{"formula": "clean TiN(100) surface", "case": "tricarbonyl(trimethylenemethane)ruthenium adsorbed on a full inhibitor layer of aniline (bound by aniline → C6H6N* + ½ H2; 4.5 per nm²), less one molecule per cell,, 1.78 nm² supercell", "xc": "r²SCAN+rVV10", "remark": "not checked against measurements", "E_ads of the molecule (negative = bound) [eV]": -0.44}
{"formula": "a-Al2O3 with an OH site density of 7.2 sites/nm²", "case": "MoO2Cl2 adsorbed on a full inhibitor layer of acetylacetone (enol) (bound by Hacac + OH* → C5H7O2* + H2O; 3.6 per nm²), 1.11 nm² supercell", "xc": "rev-vdW-DF2//r²SCAN+rVV10", "remark": "not checked against measurements; one patch of a glass that a learned potential made; the slab has a lower form", "E_ads of the molecule (negative = bound) [eV]": -0.35}
{"formula": "a-SiO2 with an OH site density of 4.1 sites/nm²", "case": "HfCl4 adsorbed on a full inhibitor layer of (dimethylamino)trimethylsilane (bound by SiMe3(NMe2) + H* → SiC3H9* + C2H7N; 2.8 per nm²), less one molecule per cell,, 1.45 nm² supercell", "xc": "rev-vdW-DF2//r²SCAN+rVV10", "remark": "not checked against measurements; one patch of a glass that a learned potential made; the slab has a lower form", "E_ads of the molecule (negative = bound) [eV]": -0.67}
{"formula": "clean (0001) surface of ruthenium", "case": "tricarbonyl(2,3-dimethylbutadiene)ruthenium adsorbed on a full inhibitor layer of bis(dimethylamino)dimethylsilane (bound by SiMe2(NMe2)2 → SiC6H17N2* + ½ H2; 1.9 per nm²), less one molecule per cell,, 1.57 nm² supercell", "xc": "optB88-vdW//r²SCAN+rVV10", "remark": "not checked against measurements", "E_ads of the molecule (negative = bound) [eV]": -3.07}
{"formula": "amorphous Si3N4 surface with 4.3 NH2 nm⁻² and 4.3 NH nm⁻²", "case": "HfCl4 adsorbed on a full inhibitor layer of HCOOH (bound by HCOOH + NH2* → CHO2* + NH3; 4.3 per nm²), 1.16 nm² supercell", "xc": "optB88-vdW//r²SCAN+rVV10", "remark": "not checked against measurements; one patch of a glass that a learned potential made; the slab has a lower form", "E_ads of the molecule (negative = bound) [eV]": -1.57}
{"formula": "clean (110) surface of tungsten", "case": "bis(dimethylamino)dimethylsilane adsorbed, 1.13 nm² supercell", "xc": "optB88-vdW//r²SCAN+rVV10", "remark": "not checked against measurements", "E_ads of the molecule (negative = bound) [eV]": -1.61}
{"formula": "clean (110) surface of molybdenum", "case": "Mo(CO)6 adsorbed on a full inhibitor layer of butanal (bound by butanal → C4H7O* + ½ H2; 5.9 per nm²), less one molecule per cell,, 1.54 nm² supercell", "xc": "rev-vdW-DF2//r²SCAN+rVV10", "remark": "not checked against measurements", "E_ads of the molecule (negative = bound) [eV]": -0.32}
{"formula": "amorphous HfO2 with 6.7 OH per nm²", "case": "isopropanol adsorbed, 1.19 nm² cell", "xc": "rev-vdW-DF2//r²SCAN+rVV10", "remark": "not checked against measurements; one patch of a glass that a learned potential made", "E_ads of the molecule (negative = bound) [eV]": -1.05}